formula, symmetry, case, functional, "share of the lattice thermal conductivity that is tunnelling between modes at 300 K by the Boltzmann equation in r2SCAN, with one element's mass changed [%]", "share of the heat-carrying phonons' scattering that is by four-phonon collisions at 300 K by the Boltzmann equation in r2SCAN, with one element's mass changed [%]", "free path beyond which half of the heat is carried at 300 K by the Boltzmann equation in r2SCAN, with one element's mass changed [nm]", "lattice thermal conductivity along a at 300 K by the Boltzmann equation in r2SCAN, with one element's mass changed [W/(m K)]", "lattice thermal conductivity along b at 300 K by the Boltzmann equation in r2SCAN, with one element's mass changed [W/(m K)]", "lattice thermal conductivity along c at 300 K by the Boltzmann equation in r2SCAN, with one element's mass changed [W/(m K)]"
FeSi-type OsSi, P213, "temperature: 300, grain: 20, mass of: Os, mass: 101.1", "Boltzmann equation in r2SCAN, with Os's mass set to 101.1", 0.61, 4.6, 50.3, 18.87, 18.87, 18.87
GaCuTeS, Cc, "temperature: 300, mass of: Ga, mass: 27.0", "Boltzmann equation in r2SCAN, with Ga's mass set to 27", 1.15, 9.6, 150.2, 7.11, 5.96, 7.61
CuBe2GaTe4, I-42m, "temperature: 300, mass of: Be, mass: 65.4", "Boltzmann equation in r2SCAN, with Be's mass set to 65.4", 0.71, 11.1, 110.6, 16.75, 16.75, 14.60
Sn2BeMgP4, I-4, "temperature: 300, mass of: Mg, mass: 112.4", "Boltzmann equation in r2SCAN, with Mg's mass set to 112.4", 0.26, 7.0, 333.8, 20.86, 20.86, 18.65